First-principles data

Calculations on CuMg24Cd7O31F (Cm) with r2SCANh yield a formation energy of -2.44 eV/atom.
With GGA-PBEsol, we obtain for Ta3RhGe2C (Fd-3m) a bulk modulus of 238 GPa.